Crystal & System & Method & Remark & Difference in vacuum energy level, positively poled face minus negatively poled face [eV] \\
\hline
freestanding (101)-oriented Hf0.5Zr0.5O2 thin film 8 cation layers thick, cut from the ferroelectric orthorhombic Pca2_1 phase & polar axis c, Hf and Zr in alternate planes, with 3 NH3 taken up on each face per 37 Å² cell & r2SCAN+rVV10 & not checked against measurements; it may have no barrier to the lower form; some molecules are loosely bound and turn easily; sensitive to the arrangement of H; only metastable & -1.09 \\